Calculated properties

amorphous InGaZnO4 with 6.9 OH/nm², reaction O-H* + SiMe3(NMe2) → O-SiMe3* + HNMe2 (SiMe3(NMe2) = (dimethylamino)trimethylsilane), 1.16 nm² slab cell, gas phase at 10 Pa / transition-state theory on optB88-vdW//r2SCAN+rVV10 (remark: r2SCAN+rVV10 missed its lab check on sticking probabilities; one patch of a glass that a learned potential made; the slab has a lower form) / Arrhenius activation energy of the reaction from the adsorbed state (250 °C) 0.72 eV / log10 of the rate constant of the reaction from the adsorbed state in s⁻¹ (250 °C) 5.7 / log10 of the reverse rate constant in s⁻¹ (250 °C) -0.7 / log10 of the reaction probability per collision (250 °C) -3.3
gas-phase reaction cod → cyclo[CH2CH2CHCHCH2CHCHCH] + H, cod: 1,5-cyclooctadiene / a collision-limit estimate on ωB97M-V//PBE0-D3(BJ) with Lindemann falloff (remark: not checked against measurements) / log10 of an upper bound on the rate constant in s⁻¹ (300 °C, in 100 Pa of N2) -15.1